ordered Ba0.5Ca0.5TiO3 (Amm2, #38) (+1.5% (010) biaxial strain) was studied in DFT-r2SCAN, where its mean electron effective mass equals 0.80 electron masses.